First-principles data

When PaRu2Y2 in No. 15 is calculated with linear response in PBEsol, the EPC constant λ is 1.47.